Computed values

Crystal, System, Functional, Remark, per-cell infrared absorption intensity for light polarized normal to the surface [km/mol]
α-cristobalite SiO2(101) with 4.9 single silanols per nm², "band of the skeletal bend at CH bonded to two C and Ru (mixed with the Ru-C stretch of C bonded to O and Ru; skeletal bend at Ru bonded to six C and O; the lower in wavenumber of 2 such; one mode per cell) at the reacting site after the step Ru(chd)(CO)3 → Ru(chd)(CO)2* + CO (chd = 1,3-cyclohexadiene), 1.6 nm² cell", r2SCAN+rVV10, not checked against measurements; the product may have lower forms, 0.3